DFT results

formula & system & functional & remark & result \\
\hline
polar o-Hf$_{0.25}$Zr$_{0.75}$O$_{2}$ with 6.25% of the cations replaced by Si & stress-free, one quasi-random Zr23Hf7Si2O64 cell, single domain, axis 1 the long one and 3 along the polarization as counted from fluorite & PBEsol & not checked against measurements; a more distorted form of the stress-free polar phase is lower & elastic constant C$_{11}$ 296 GPa; elastic constant C$_{22}$ 364 GPa; elastic constant C$_{33}$ 363 GPa; elastic constant C$_{23}$ 133 GPa; elastic constant C$_{13}$ 94 GPa; elastic constant C$_{12}$ 124 GPa \\
cation-deficient wurtzite ZnO with 2.08% of cation sites vacant to compensate Zr on 2.08% of cation sites & stress-free, one quasi-random Zn46ZrO48 cell, single domain & r2SCAN & not checked against measurements & elastic constant C$_{11}$ 197 GPa; elastic constant C$_{12}$ 122 GPa; elastic constant C$_{13}$ 104 GPa; elastic constant C$_{33}$ 197 GPa; elastic constant C$_{44}$ 38 GPa \\
Pca2₁ Hf$_{0.5}$Zr$_{0.5}$O$_{2}$ with Mg on 6.25% and W on 6.25% of the cation sites & stress-free, one quasi-random Hf14Zr14Mg2W2O64 cell, single domain, axis 1 the long one and 3 along the polarization as counted from fluorite & HSE06 & not checked against measurements & elastic constant C$_{11}$ 293 GPa; elastic constant C$_{22}$ 382 GPa; elastic constant C$_{33}$ 380 GPa; elastic constant C$_{23}$ 119 GPa; elastic constant C$_{13}$ 75 GPa; elastic constant C$_{12}$ 110 GPa \\
(Na, In)-codoped w-ZnO with Na on 25% and In on 25% of cation sites & stress-free, one quasi-random Zn24Na12In12O48 cell, single domain & r2SCAN+rVV10 & not checked against measurements & elastic constant C$_{11}$ 135 GPa; elastic constant C$_{12}$ 94 GPa; elastic constant C$_{13}$ 87 GPa; elastic constant C$_{33}$ 88 GPa; elastic constant C$_{44}$ 35 GPa \\
Pca2₁ HfO$_{2}$ with Si on 6.25% and Sn on 6.25% of the cation sites & stress-free, one quasi-random Hf28Si2Sn2O64 cell, single domain, axis 1 the long one and 3 along the polarization as counted from fluorite & LDA & not checked against measurements; the polar phase is strongly distorted & elastic constant C$_{11}$ 272 GPa; elastic constant C$_{22}$ 408 GPa; elastic constant C$_{33}$ 383 GPa; elastic constant C$_{23}$ 152 GPa; elastic constant C$_{13}$ 84 GPa; elastic constant C$_{12}$ 142 GPa \\
Pca2₁ ZrO$_{2}$ with Sc on 12.5% and W on 6.25% of the cation sites & stress-free, one quasi-random Zr26Sc4W2O64 cell, single domain, axis 1 the long one and 3 along the polarization as counted from fluorite & PBEsol & not checked against measurements & elastic constant C$_{11}$ 315 GPa; elastic constant C$_{22}$ 347 GPa; elastic constant C$_{33}$ 349 GPa; elastic constant C$_{23}$ 114 GPa; elastic constant C$_{13}$ 91 GPa; elastic constant C$_{12}$ 118 GPa \\
polar orthorhombic (Pca21) ZrO2 with Al on 6.25% of the cation sites and compensating vacancies on 1.56% of the O sites, with the dopants filling adjacent cation planes in turn, normal to the polar phase's c axis & stress-free, Zr30Al2O63 cell, single domain, axis 1 the long one and 3 along the polarization as counted from fluorite & HSE06 & not checked against measurements & elastic constant C$_{11}$ 287 GPa; elastic constant C$_{22}$ 387 GPa; elastic constant C$_{33}$ 385 GPa; elastic constant C$_{23}$ 126 GPa; elastic constant C$_{13}$ 79 GPa; elastic constant C$_{12}$ 112 GPa \\
Y,Cl-codoped polar orthorhombic Hf$_{0.5}$Zr$_{0.5}$O$_{2}$ (Pca2₁) with Y on 6.25% of cation sites and Cl on 3.12% of anion sites & stress-free, one quasi-random Hf15Zr15Y2O62Cl2 cell, single domain, axis 1 the long one and 3 along the polarization as counted from fluorite & r2SCAN & not checked against measurements & elastic constant C$_{11}$ 340 GPa; elastic constant C$_{22}$ 361 GPa; elastic constant C$_{33}$ 358 GPa; elastic constant C$_{23}$ 117 GPa; elastic constant C$_{13}$ 93 GPa; elastic constant C$_{12}$ 128 GPa \\
wurtzite ZnS with 25% Ca on the cation sublattice & stress-free, one quasi-random Zn36Ca12S48 cell, single domain & r2SCAN+rVV10 & not checked against measurements & elastic constant C$_{11}$ 75 GPa; elastic constant C$_{12}$ 41 GPa; elastic constant C$_{13}$ 37 GPa; elastic constant C$_{33}$ 83 GPa; elastic constant C$_{44}$ 19 GPa \\
Ga-doped polar orthorhombic Hf$_{0.25}$Zr$_{0.75}$O$_{2}$ (Pca2₁) with Ga on 6.25% of cation sites and charge-compensating vacancies on 1.56% of O sites & stress-free, one quasi-random Zr23Hf7Ga2O63 cell, single domain, axis 1 the long one and 3 along the polarization as counted from fluorite & PBEsol & not checked against measurements & elastic constant C$_{11}$ 319 GPa; elastic constant C$_{22}$ 371 GPa; elastic constant C$_{33}$ 377 GPa; elastic constant C$_{23}$ 129 GPa; elastic constant C$_{13}$ 103 GPa; elastic constant C$_{12}$ 130 GPa \\
cation-deficient wurtzite ZnO with 2.08% of cation sites vacant to compensate Y on 4.17% of cation sites & stress-free, one quasi-random Zn45Y2O48 cell, single domain & LDA & not checked against measurements & elastic constant C$_{11}$ 199 GPa; elastic constant C$_{12}$ 123 GPa; elastic constant C$_{13}$ 110 GPa; elastic constant C$_{33}$ 222 GPa; elastic constant C$_{44}$ 36 GPa \\
polar orthorhombic (Pca21) HfO2 with Mg on 3.12% of the cation sites and W on 3.12% of the cation sites & stress-free, one quasi-random Hf30MgWO64 cell, single domain, axis 1 the long one and 3 along the polarization as counted from fluorite & r2SCAN+rVV10 & not checked against measurements & elastic constant C$_{11}$ 383 GPa; elastic constant C$_{22}$ 405 GPa; elastic constant C$_{33}$ 396 GPa; elastic constant C$_{23}$ 129 GPa; elastic constant C$_{13}$ 109 GPa; elastic constant C$_{12}$ 146 GPa \\